{"compound": "amorphous SiO2 with 4.1 OH per nm², carrying the product of Ru(chd)(CO)3 → Ru(chd)(CO)2* + CO", "system": "reaction Ru(chd)(CO)2* + H2 → Ru(chd)(CO)2(H2) (which leaves the surface), A = 1.45 nm², P = 10 Pa", "method": "transition-state theory on optB88-vdW//r²SCAN+rVV10", "remark": "not checked against measurements; a higher saddle may lie on the way; one patch of a glass that a learned potential made; the precursor's own reaction is doubtful; the slab has a lower form", "lg(r_net / s⁻¹) per site, competing pathways excluded, T = 150 °C": 0.4, "lg(r_net / s⁻¹) per site, competing pathways excluded, T = 250 °C": 1.7, "lg(r_net / s⁻¹) per site, competing pathways excluded, T = 350 °C": 2.4, "lg(r_net / s⁻¹) per site, competing pathways excluded, T = 450 °C": 2.8}